Computed values

At the r2SCAN+rVV10 level, the etch step (*O)3Si(NH2) + H2O(g) → (*O)3Si(OH) + NH3(g) (H2O replacing NH2) on hydroxylated α-cristobalite SiO2(101) (4.9 OH/nm², single silanols) (in-plane cell area of 1.63 nm²) shows a new Si-O bond length in the product of 1.61 Å.